gas-phase ion-pair formation e⁻ + CoCp(CO)(N2) → Co(CO)(N2)⁺ + Cp⁻ + e⁻; PBE0-D3(BJ)//ωB97X-D3(BJ) (remark: not checked against measurements; a ground state's spin is unsure); 0 K thermochemical limit for the reaction: 7.93 eV